{"compound": "gadolinium scandate (GdScO₃)", "space_group": "Pnma, #62", "method": "r2SCAN+U, at the ground state's structure", "estimated energy separation from the Ce³⁺ 5d state to the conduction band minimum [eV]": 0.33}
{"compound": "orthorhombic lanthanum yttrium oxide", "method": "PBEsol, at the ground state's structure", "estimated energy separation from the Ce³⁺ 5d state to the conduction band minimum [eV]": 0.55}